DFT results

* N diffusion along the coincidence interface of Cu(111) with Ta-terminated WC-type TaN(0001), matched at 4:3 surface cells, rotated by 30°, TaN strained by -0.6% and -0.6%: r²SCAN (remark: this method missed its lab check; an idealized interface) relative energy of substitutional N, referenced to the most stable N state there 0.35 eV, excess energy of N on an interstitial site over the most favorable N configuration there 0.00 eV